DFT results

When an O atom (bonded to 4 In; 3.81 Å from the defect) at an O vacancy holding one H (charge +1; as H on metal; the missing O was bonded to 4 In; nearest metals In at 2.2 Å, In at 2.3 Å, In at 2.3 Å, In at 2.6 Å and In at 3.9 Å) in In₂O₃ (amorphous) is calculated with r²SCAN (remark: not checked against measurements; a learned potential made the glass; without the cell's charged background, about 0.2 eV higher per unit of positive charge; with the core hole its sign may differ), the O 1s XPS binding energy shift (initial-state approximation) referenced to the mean of all O sites in the defect-free film is 0.38 eV and the change in the atom's initial-state O 1s binding energy on introducing the defect is 0.09 eV.
When an O atom (bonded to 3 Ga and 1 Zn; 2.60 Å from the defect) at interstitial H (charge -1; as H on metal; nearest metals Ga at 1.6 Å, Zn at 1.8 Å, Ga at 2.8 Å, Ga at 2.9 Å and In at 3.1 Å) in amorphous oxide with a metal composition of In:Ga:Zn = 1:4:1 is calculated with r²SCAN (remark: not checked against measurements; a learned potential made the glass; usually not the lowest form at this charge; includes a lasting rearrangement of the glass; without the cell's charged background, about 0.2 eV higher per unit of positive charge; with the core hole its sign may differ), the O 1s XPS binding energy shift (initial-state approximation) referenced to the mean of all O sites in the defect-free film is -0.16 eV and the change in the atom's initial-state O 1s binding energy on introducing the defect is -0.03 eV.
When an O atom (bonded to 3 In; 3.87 Å from the defect) at interstitial H (charge -1; as H on metal; nearest metals In at 1.8 Å, In at 2.2 Å, In at 2.8 Å, In at 3.0 Å and In at 3.3 Å) in amorphous In-Zn oxide (In:Zn = 5:1) is calculated with r²SCAN (remark: not checked against measurements; a learned potential made the glass; the structure isn't a minimum in HSE06; usually not the lowest form at this charge; without the cell's charged background, about 0.2 eV higher per unit of positive charge; with the core hole its sign may differ), the O 1s XPS binding energy shift (initial-state approximation) referenced to the mean of all O sites in the defect-free film is -0.21 eV and the change in the atom's initial-state O 1s binding energy on introducing the defect is -0.12 eV.
When an O atom (bonded to 1 In and 3 Ga; 3.88 Å from the defect) at an O vacancy (charge +2; the missing O was bonded to 2 In and 2 Ga; nearest metals In at 2.0 Å, Ga at 2.3 Å, Ga at 2.4 Å, In at 2.5 Å and In at 3.5 Å) in amorphous In-Ga-O with In:Ga = 1:2 is calculated with r²SCAN (remark: not checked against measurements; a learned potential made the glass; without the cell's charged background, about 0.2 eV higher per unit of positive charge; with the core hole its sign may differ), the O 1s XPS binding energy shift (initial-state approximation) referenced to the mean of all O sites in the defect-free film is 0.41 eV and the change in the atom's initial-state O 1s binding energy on introducing the defect is 0.20 eV.
We ran r²SCAN on an O atom (bonded to 3 Ga; 2.07 Å from the defect) at an O vacancy holding two H (charge +2; as one H on metal and a hydroxyl; the missing O was bonded to 3 Ga; nearest metals Ga at 1.9 Å, Ga at 1.9 Å, Ga at 3.1 Å, Ga at 3.8 Å and Ga at 3.9 Å) in amorphous In-Ga-O with In:Ga = 1:5 (remark: not checked against measurements; a learned potential made the glass; without the cell's charged background, about 0.2 eV higher per unit of positive charge; with the core hole its sign may differ) and found that its O 1s XPS binding energy shift (initial-state approximation) referenced to the mean of all O sites in the defect-free film is 0.51 eV and its change in the atom's initial-state O 1s binding energy on introducing the defect is 0.48 eV.
When an O atom (bonded to 2 In and 1 Zn; to 2 In and 2 Zn without the defect; 1.69 Å from the defect) at an O vacancy (charge +2; the missing O was bonded to 2 In and 2 Zn; nearest metals Zn at 2.1 Å, In at 2.2 Å, In at 2.3 Å, Zn at 2.5 Å and Ga at 2.7 Å) in amorphous InGaZnO4 (cooled at 3 K/ps) is calculated with r²SCAN (remark: not checked against measurements; a learned potential made the glass; includes a lasting rearrangement of the glass; without the cell's charged background, about 0.2 eV higher per unit of positive charge; with the core hole its sign may differ), the O 1s XPS binding energy shift (initial-state approximation) referenced to the mean of all O sites in the defect-free film is -0.48 eV and the change in the atom's initial-state O 1s binding energy on introducing the defect is -0.40 eV.
We ran r²SCAN on an O atom (bonded to 1 In and 2 Zn; 1.89 Å from the defect) at an O vacancy holding two H (charge +2; as one H on metal and a hydroxyl; the missing O was bonded to 2 In, 1 Ga and 1 Zn; nearest metals In at 2.2 Å, Zn at 2.2 Å, In at 2.3 Å, Ga at 2.3 Å and In at 3.4 Å) in amorphous oxide with a metal composition of In:Ga:Zn = 5:1:3 (remark: not checked against measurements; a learned potential made the glass; without the cell's charged background, about 0.2 eV higher per unit of positive charge; with the core hole its sign may differ) and found that its O 1s XPS binding energy shift (initial-state approximation) referenced to the mean of all O sites in the defect-free film is -0.30 eV and its change in the atom's initial-state O 1s binding energy on introducing the defect is 0.13 eV.
We ran r²SCAN on an O atom (bonded to 3 In; 3.16 Å from the defect) at an O vacancy holding one H (charge +1; as H on metal; the missing O was bonded to 2 In and 2 Zn; nearest metals Zn at 2.0 Å, In at 2.1 Å, In at 2.1 Å, Ga at 3.7 Å and Ga at 3.7 Å) in amorphous oxide with a metal composition of In:Ga:Zn = 5:1:6 (remark: not checked against measurements; a learned potential made the glass; includes a lasting rearrangement of the glass; without the cell's charged background, about 0.2 eV higher per unit of positive charge; with the core hole its sign may differ) and found that its O 1s XPS binding energy shift (initial-state approximation) referenced to the mean of all O sites in the defect-free film is -0.66 eV and its change in the atom's initial-state O 1s binding energy on introducing the defect is -0.14 eV.
We ran r²SCAN on an O atom (bonded to 2 In and 2 Zn; 3.41 Å from the defect) at interstitial H (charge -1; as a hydroxyl; nearest metals In at 2.5 Å, In at 2.5 Å, In at 2.7 Å, Zn at 2.8 Å and In at 2.9 Å) in amorphous In-Zn-O with In:Zn = 1:1 (remark: not checked against measurements; a learned potential made the glass; it may ionize in a larger cell; metals trap two of the electrons, and in HSE06 such forms are almost never as stable as charge +1; without the cell's charged background, about 0.2 eV higher per unit of positive charge; with the core hole its sign may differ) and found that its O 1s XPS binding energy shift (initial-state approximation) referenced to the mean of all O sites in the defect-free film is 0.04 eV and its change in the atom's initial-state O 1s binding energy on introducing the defect is 0.19 eV.
When an O atom (bonded to 2 In and 1 Ga; 3.18 Å from the defect) at an O vacancy holding two H (charge 0; as two H on metals; the missing O was bonded to 2 In and 1 Ga; nearest metals Ga at 1.7 Å, In at 2.2 Å, In at 2.2 Å, In at 3.6 Å and Ga at 3.7 Å) in amorphous In-Ga-O with In:Ga = 1:1 is calculated with r²SCAN (remark: not checked against measurements; a learned potential made the glass; with the core hole its sign may differ), the O 1s XPS binding energy shift (initial-state approximation) referenced to the mean of all O sites in the defect-free film is -0.42 eV and the change in the atom's initial-state O 1s binding energy on introducing the defect is -0.14 eV.
When an O atom (bonded to 1 Ga and 2 Zn; 2.88 Å from the defect) at interstitial H (charge -1; as H on metal; nearest metals Zn at 1.6 Å, Zn at 1.7 Å, Ga at 2.5 Å, Zn at 2.9 Å and Zn at 2.9 Å) in amorphous Ga-Zn-O with Ga:Zn = 1:2 is calculated with r²SCAN (remark: not checked against measurements; a learned potential made the glass; usually not the lowest form at this charge; includes a lasting rearrangement of the glass; without the cell's charged background, about 0.2 eV higher per unit of positive charge; with the core hole its sign may differ), the O 1s XPS binding energy shift (initial-state approximation) referenced to the mean of all O sites in the defect-free film is -0.49 eV and the change in the atom's initial-state O 1s binding energy on introducing the defect is 0.01 eV.
We ran r²SCAN on an O atom (bonded to 3 In; 3.31 Å from the defect) at an O vacancy (charge +2; the missing O was bonded to 2 In and 2 Zn; nearest metals In at 2.4 Å, In at 2.4 Å, Zn at 2.6 Å, Zn at 3.4 Å and Zn at 3.5 Å) in amorphous In-Ga-Zn oxide (In:Ga:Zn = 2:1:3) (remark: not checked against measurements; a learned potential made the glass; without the cell's charged background, about 0.2 eV higher per unit of positive charge; with the core hole its sign may differ) and found that its O 1s XPS binding energy shift (initial-state approximation) referenced to the mean of all O sites in the defect-free film is 0.28 eV and its change in the atom's initial-state O 1s binding energy on introducing the defect is 0.48 eV.
We ran r²SCAN on an O atom (bonded to 3 In; to 3 In and 1 Zn without the defect; 2.15 Å from the defect) at an O vacancy with one H 3.6 Å away (charge -1; as H on metal; the missing O was bonded to 3 In and 1 Zn; the metals nearest to the vacant site are In at 1.7 Å, In at 2.0 Å, In at 2.3 Å, In at 3.5 Å and In at 3.9 Å) in amorphous oxide with a metal composition of In:Ga:Zn = 10:1:1 (remark: not checked against measurements; a learned potential made the glass; it may ionize in a larger cell; metals trap two of the electrons, and in HSE06 such forms are almost never as stable as charge +1; without the cell's charged background, about 0.2 eV higher per unit of positive charge; with the core hole its sign may differ) and found that its O 1s XPS binding energy shift (initial-state approximation) referenced to the mean of all O sites in the defect-free film is 0.02 eV and its change in the atom's initial-state O 1s binding energy on introducing the defect is -0.15 eV.
When an O atom (bonded to 3 In; 2.90 Å from the defect) at an O vacancy holding one H (charge +1; as H on metal; the missing O was bonded to 2 In and 1 Ga; nearest metals Ga at 1.9 Å, In at 2.3 Å, In at 2.6 Å, In at 3.2 Å and In at 3.4 Å) in amorphous In-Ga oxide (In:Ga = 2:1) is calculated with r²SCAN (remark: not checked against measurements; a learned potential made the glass; without the cell's charged background, about 0.2 eV higher per unit of positive charge; with the core hole its sign may differ), the O 1s XPS binding energy shift (initial-state approximation) referenced to the mean of all O sites in the defect-free film is -0.18 eV and the change in the atom's initial-state O 1s binding energy on introducing the defect is 0.12 eV.
We ran r²SCAN on an O atom (bonded to 3 In and 1 Ga; 2.51 Å from the defect) at an O vacancy with one H 2.3 Å away (charge -1; as H on metal; the missing O was bonded to 1 In, 2 Ga and 1 Zn; the metals nearest to the vacant site are Ga at 1.6 Å, In at 1.7 Å, Ga at 2.5 Å, Zn at 2.6 Å and In at 3.7 Å) in amorphous oxide with a metal composition of In:Ga:Zn = 1:2:1 (remark: not checked against measurements; a learned potential made the glass; metals trap two of the electrons, and in HSE06 such forms are almost never as stable as charge +1; without the cell's charged background, about 0.2 eV higher per unit of positive charge; with the core hole its sign may differ) and found that its O 1s XPS binding energy shift (initial-state approximation) referenced to the mean of all O sites in the defect-free film is 0.57 eV and its change in the atom's initial-state O 1s binding energy on introducing the defect is -0.19 eV.
We ran r²SCAN on an O atom (bonded to 2 Ga and 1 Zn; 2.60 Å from the defect) at interstitial H (charge -1; as H on metal; nearest metals Zn at 1.6 Å, Zn at 1.8 Å, Zn at 2.6 Å, Ga at 2.9 Å and Ga at 3.4 Å) in amorphous oxide with a metal composition of In:Ga:Zn = 1:3:6 (remark: not checked against measurements; a learned potential made the glass; usually not the lowest form at this charge; includes a lasting rearrangement of the glass; without the cell's charged background, about 0.2 eV higher per unit of positive charge; with the core hole its sign may differ) and found that its O 1s XPS binding energy shift (initial-state approximation) referenced to the mean of all O sites in the defect-free film is -0.13 eV and its change in the atom's initial-state O 1s binding energy on introducing the defect is -0.04 eV.
We ran r²SCAN on an O atom (bonded to 4 In; 3.39 Å from the defect) at interstitial H (charge -1; as H on metal; nearest metals In at 1.8 Å, In at 1.9 Å, In at 3.1 Å, In at 3.3 Å and Ga at 3.4 Å) in amorphous oxide with a metal composition of In:Ga:Zn = 3:1:1 (remark: not checked against measurements; a learned potential made the glass; usually not the lowest form at this charge; without the cell's charged background, about 0.2 eV higher per unit of positive charge; with the core hole its sign may differ) and found that its O 1s XPS binding energy shift (initial-state approximation) referenced to the mean of all O sites in the defect-free film is 0.08 eV and its change in the atom's initial-state O 1s binding energy on introducing the defect is -0.09 eV.
When an O atom (bonded to 2 Ga and 2 Zn; 3.65 Å from the defect) at an O vacancy (charge +2; the missing O was bonded to 2 Ga and 1 Zn; nearest metals Ga at 1.9 Å, Zn at 2.6 Å, Ga at 2.6 Å, Ga at 3.3 Å and Zn at 3.4 Å) in amorphous oxide with a metal composition of In:Ga:Zn = 1:3:2 is calculated with r²SCAN (remark: not checked against measurements; a learned potential made the glass; without the cell's charged background, about 0.2 eV higher per unit of positive charge; with the core hole its sign may differ), the O 1s XPS binding energy shift (initial-state approximation) referenced to the mean of all O sites in the defect-free film is -0.01 eV and the change in the atom's initial-state O 1s binding energy on introducing the defect is -0.28 eV.
When an O atom (bonded to 2 In, 1 Ga and 1 Zn; 3.59 Å from the defect) at an O vacancy (charge +2; the missing O was bonded to 2 In, 1 Ga and 1 Zn; nearest metals Ga at 1.6 Å, Zn at 2.1 Å, In at 2.6 Å, In at 2.8 Å and Zn at 3.4 Å) in amorphous In-Ga-Zn oxide (In:Ga:Zn = 2:1:2) is calculated with r²SCAN (remark: not checked against measurements; a learned potential made the glass; without the cell's charged background, about 0.2 eV higher per unit of positive charge; with the core hole its sign may differ), the O 1s XPS binding energy shift (initial-state approximation) referenced to the mean of all O sites in the defect-free film is 0.55 eV and the change in the atom's initial-state O 1s binding energy on introducing the defect is 0.06 eV.
When an O atom (bonded to 2 Ga and 1 Zn; 3.40 Å from the defect) at an O vacancy holding one H (charge +1; as H on metal; the missing O was bonded to 2 Ga and 1 Zn; nearest metals Ga at 1.7 Å, Zn at 1.8 Å, Ga at 3.0 Å, Zn at 3.3 Å and Ga at 3.5 Å) in amorphous Ga-Zn-O with Ga:Zn = 2:1 is calculated with r²SCAN (remark: not checked against measurements; a learned potential made the glass; without the cell's charged background, about 0.2 eV higher per unit of positive charge; with the core hole its sign may differ), the O 1s XPS binding energy shift (initial-state approximation) referenced to the mean of all O sites in the defect-free film is -0.04 eV and the change in the atom's initial-state O 1s binding energy on introducing the defect is -0.14 eV.
We ran r²SCAN on an O atom (bonded to 2 In and 1 Zn; to 3 In and 1 Zn without the defect; 2.74 Å from the defect) at an O vacancy holding one H (charge -1; as H on metal; the missing O was bonded to 3 In and 1 Zn; nearest metals Zn at 1.7 Å, In at 1.9 Å, In at 2.0 Å, In at 2.4 Å and Ga at 3.7 Å) in amorphous oxide with a metal composition of In:Ga:Zn = 2:1:1 (remark: not checked against measurements; a learned potential made the glass; it may ionize in a larger cell; metals trap two of the electrons, and in HSE06 such forms are almost never as stable as charge +1; without the cell's charged background, about 0.2 eV higher per unit of positive charge; with the core hole its sign may differ) and found that its O 1s XPS binding energy shift (initial-state approximation) referenced to the mean of all O sites in the defect-free film is -0.25 eV and its change in the atom's initial-state O 1s binding energy on introducing the defect is -0.18 eV.
When an O atom (bonded to 1 Ga and 2 Zn; 2.88 Å from the defect) at interstitial H (charge -1; as H on metal; nearest metals Zn at 1.6 Å, Zn at 1.7 Å, Zn at 3.1 Å, Zn at 3.5 Å and Ga at 3.5 Å) in amorphous Ga-Zn-O with Ga:Zn = 1:5 is calculated with r²SCAN (remark: not checked against measurements; a learned potential made the glass; usually not the lowest form at this charge; includes a lasting rearrangement of the glass; without the cell's charged background, about 0.2 eV higher per unit of positive charge; with the core hole its sign may differ), the O 1s XPS binding energy shift (initial-state approximation) referenced to the mean of all O sites in the defect-free film is -0.40 eV and the change in the atom's initial-state O 1s binding energy on introducing the defect is -0.38 eV.
When an O atom (bonded to 3 In and 1 Zn; 2.84 Å from the defect) at interstitial H (charge -1; as a hydroxyl; nearest metals In at 2.5 Å, Zn at 2.5 Å, In at 2.6 Å, In at 2.7 Å and In at 3.0 Å) in amorphous In-Zn-O with In:Zn = 2:1 is calculated with r²SCAN (remark: not checked against measurements; a learned potential made the glass; it may ionize in a larger cell; metals trap two of the electrons, and in HSE06 such forms are almost never as stable as charge +1; without the cell's charged background, about 0.2 eV higher per unit of positive charge; with the core hole its sign may differ), the O 1s XPS binding energy shift (initial-state approximation) referenced to the mean of all O sites in the defect-free film is -0.33 eV and the change in the atom's initial-state O 1s binding energy on introducing the defect is -0.05 eV.
We ran r²SCAN on an O atom (bonded to 2 In and 1 Ga; 2.53 Å from the defect) at interstitial H (charge -1; as H on metal; nearest metals Ga at 1.7 Å, In at 2.0 Å, Ga at 2.6 Å, In at 3.6 Å and Ga at 3.7 Å) in amorphous In-Ga-O with In:Ga = 3:1 (remark: not checked against measurements; a learned potential made the glass; usually not the lowest form at this charge; without the cell's charged background, about 0.2 eV higher per unit of positive charge; with the core hole its sign may differ) and found that its O 1s XPS binding energy shift (initial-state approximation) referenced to the mean of all O sites in the defect-free film is -0.53 eV and its change in the atom's initial-state O 1s binding energy on introducing the defect is -0.28 eV.